{"compound": "monoclinic In2KRbI4", "space_group": "P2/m, monoclinic", "method": "r²SCAN+rVV10", "nearest neighbours (In–I) [Å]": 3.46, "nearest neighbours (K–I) [Å]": 3.53, "nearest neighbours (Rb–I) [Å]": 3.59}
{"compound": "La2Ir2Sn", "space_group": "C2/c", "method": "DFT (r2SCAN)", "nearest neighbours (Ir–Ir) [Å]": 2.58, "nearest neighbours (Ir–Sn) [Å]": 2.74, "nearest neighbours (La–Ir) [Å]": 3.01}